Simulation summary

With HSE06 on r²SCAN geometries, we obtain for an O atom (bonded to 2 In, 1 Ga and 1 Zn; to 2 In and 1 Ga without the defect; 3.92 Å from the defect) at interstitial H (charge -1; as a hydroxyl; nearest metals Zn at 2.3 Å, Zn at 2.6 Å, Zn at 2.6 Å, In at 2.7 Å and Zn at 2.9 Å) in a-InGaZnO4 obtained at a quenching rate of 3 K ps⁻¹ (remark: such values missed their lab check; a learned potential made the glass; metals trap two of the electrons, and in HSE06 such forms are almost never as stable as charge +1; includes a lasting rearrangement of the glass) a NQCC C_Q for ¹⁷O of 3.00 MHz.